Simulation summary

Within phonons at Γ and the response to a field (r2SCAN), Ca2BiVO6 (Cmc2_1, #36) is found to have a static permittivity, as AMSET was given it of 12.4 and a polar phonon's effective energy of 51 meV. Within phonons at Γ and the response to a field (r2SCAN+rVV10), KPbLaSn2Te5 (R3m) (temperature: 600, bands: hse06, carriers: electrons, doping: 19) is found to have a static permittivity, as AMSET was given it of 40.7 and a polar phonon's effective energy of 15 meV. B-V2O5 (temperature: 900, bands: hse06, carriers: electrons, doping: 19) was studied in phonons at Γ and the response to a field (r2SCAN+rVV10), where its static permittivity, as AMSET was given it equals 83.6 and its polar phonon's effective energy equals 78 meV. Within phonons at Γ and the response to a field (r2SCAN), Ag2CdSnTe4 (I-4, #82) (temperature: 300, bands: hse06, carriers: holes, doping: 19) is found to have a static permittivity, as AMSET was given it of 13.7 and a polar phonon's effective energy of 17 meV. Within phonons at Γ and the response to a field (r2SCAN), Th3P4 (I-43d, #220) (temperature: 600, bands: hse06, carriers: electrons, doping: 19) is found to have a static permittivity, as AMSET was given it of 34.4 and a polar phonon's effective energy of 36 meV. Cd4Sb3As (P21) (temperature: 600, bands: hse06, carriers: electrons, doping: 19) was studied in phonons at Γ and the response to a field (r2SCAN+rVV10), where its static permittivity, as AMSET was given it equals 29.7 and its polar phonon's effective energy equals 10 meV. half-Heusler YNiBi (temperature: 300, bands: hse06, carriers: holes, doping: 19) was studied in phonons at Γ and the response to a field (r2SCAN), where its static permittivity, as AMSET was given it equals 22.5 and its polar phonon's effective energy equals 23 meV. RbBaYWO6 (P4_2/mmc, #131) was studied in phonons at Γ and the response to a field (r2SCAN), where its static permittivity, as AMSET was given it equals 35.5 and its polar phonon's effective energy equals 67 meV. Within phonons at Γ and the response to a field (r2SCAN+rVV10), HgMo3S6 (P6322) (temperature: 900, bands: hse06, carriers: holes, doping: 19) is found to have a static permittivity, as AMSET was given it of 9.3 and a polar phonon's effective energy of 13 meV. Within phonons at Γ and the response to a field (r2SCAN+rVV10), ScSbTe3 (Pnma, #62) is found to have a static permittivity, as AMSET was given it of 26.7 and a polar phonon's effective energy of 13 meV. Within phonons at Γ and the response to a field (r2SCAN+rVV10), ordered Mg0.75Cd0.25Sb2 (C222, #21) (temperature: 600, bands: hse06, carriers: holes, doping: 19) is found to have a static permittivity, as AMSET was given it of 18.8 and a polar phonon's effective energy of 15 meV. Within phonons at Γ and the response to a field (r2SCAN+D4), CdSb2I2 (R-3m, #166) (temperature: 900, bands: hse06, carriers: electrons, doping: 19) is found to have a static permittivity, as AMSET was given it of 10.6 and a polar phonon's effective energy of 13 meV. Within phonons at Γ and the response to a field (r2SCAN), LuAgMgTe3 (R3m) is found to have a static permittivity, as AMSET was given it of 19.5 and a polar phonon's effective energy of 17 meV. Within phonons at Γ and the response to a field (r2SCAN+rVV10), AuAsTe (C2/c) (temperature: 600, bands: hse06, carriers: holes, doping: 19) is found to have a static permittivity, as AMSET was given it of 32.5 and a polar phonon's effective energy of 15 meV. Within phonons at Γ and the response to a field (r2SCAN+rVV10), BaMgHgSb2 (Pnma) (temperature: 600, bands: hse06, carriers: holes, doping: 19) is found to have a static permittivity, as AMSET was given it of 30.1 and a polar phonon's effective energy of 11 meV. Zn3TeS2 (Cc, #9) was studied in phonons at Γ and the response to a field (r2SCAN), where its static permittivity, as AMSET was given it equals 9.6 and its polar phonon's effective energy equals 36 meV. Si41C39 (P-4, #81) (temperature: 900, bands: hse06, carriers: holes, doping: 19) was studied in phonons at Γ and the response to a field (r2SCAN), where its static permittivity, as AMSET was given it equals 10.0 and its polar phonon's effective energy equals 119 meV. Within phonons at Γ and the response to a field (r2SCAN+rVV10), Sr2CdSb2 (Cmc2_1, #36) (temperature: 600, bands: hse06, carriers: holes, doping: 19) is found to have a static permittivity, as AMSET was given it of 16.0 and a polar phonon's effective energy of 18 meV. BaAgSb (P63/mmc) (temperature: 900, bands: hse06, carriers: holes, doping: 19) was studied in phonons at Γ and the response to a field (r2SCAN), where its static permittivity, as AMSET was given it equals 20.2 and its polar phonon's effective energy equals 15 meV. Within phonons at Γ and the response to a field (r2SCAN+rVV10), CaLa2Te4 (I-42d, #122) is found to have a static permittivity, as AMSET was given it of 21.6 and a polar phonon's effective energy of 20 meV. Within phonons at Γ and the response to a field (r2SCAN+rVV10), AgCu2TaTe4 (P-42m, #111) (temperature: 600, bands: hse06, carriers: holes, doping: 19) is found to have a static permittivity, as AMSET was given it of 8.5 and a polar phonon's effective energy of 15 meV. Ag3Au3Nb2Te8 (R3m, #160) (temperature: 300, bands: hse06, carriers: holes, doping: 19) was studied in phonons at Γ and the response to a field (r2SCAN+rVV10), where its static permittivity, as AMSET was given it equals 9.3 and its polar phonon's effective energy equals 12 meV. Within phonons at Γ and the response to a field (r2SCAN+rVV10), AgIn5Te8 (P-42m, #111) is found to have a static permittivity, as AMSET was given it of 12.5 and a polar phonon's effective energy of 16 meV. SiC2 (R-3m, #166) (temperature: 900, bands: hse06, carriers: holes, doping: 19) was studied in phonons at Γ and the response to a field (r2SCAN), where its static permittivity, as AMSET was given it equals 8.1 and its polar phonon's effective energy equals 22 meV. ordered Cd0.5Zn0.5Te (R3m, #160) (temperature: 600, bands: hse06, carriers: holes, doping: 19) was studied in phonons at Γ and the response to a field (r2SCAN), where its static permittivity, as AMSET was given it equals 10.9 and its polar phonon's effective energy equals 22 meV. Within phonons at Γ and the response to a field (r2SCAN+rVV10), ordered Mg0.25Cd0.75Te2 (R-3, #148) (temperature: 900, bands: hse06, carriers: electrons, doping: 19) is found to have a static permittivity, as AMSET was given it of 18.9 and a polar phonon's effective energy of 15 meV. Within phonons at Γ and the response to a field (r2SCAN+rVV10), alpha-GeSe (Pnma) (temperature: 600, bands: hse06, carriers: electrons, doping: 19) is found to have a static permittivity, as AMSET was given it of 19.1 and a polar phonon's effective energy of 26 meV. Within phonons at Γ and the response to a field (r2SCAN), RbSnGe2As3 (Pnma, #62) (temperature: 300, bands: hse06, carriers: holes, doping: 19) is found to have a static permittivity, as AMSET was given it of 11.4 and a polar phonon's effective energy of 13 meV. Ag2ZnSiTe4 (I-42m, #121) (temperature: 600, bands: hse06, carriers: electrons, doping: 19) was studied in phonons at Γ and the response to a field (r2SCAN), where its static permittivity, as AMSET was given it equals 12.2 and its polar phonon's effective energy equals 21 meV. NaBiTe2 (Fd-3m, #227) (temperature: 600, bands: hse06, carriers: holes, doping: 19) was studied in phonons at Γ and the response to a field (r2SCAN+rVV10), where its static permittivity, as AMSET was given it equals 45.5 and its polar phonon's effective energy equals 16 meV. Within phonons at Γ and the response to a field (r2SCAN), PbGaSbO6 (P4_2nm, #102) (temperature: 300, bands: hse06, carriers: electrons, doping: 19) is found to have a static permittivity, as AMSET was given it of 14.3 and a polar phonon's effective energy of 60 meV. Within phonons at Γ and the response to a field (r2SCAN), Tl4SrTe3 (I4/mcm, #140) (temperature: 600, bands: hse06, carriers: holes, doping: 19) is found to have a static permittivity, as AMSET was given it of 56.3 and a polar phonon's effective energy of 11 meV.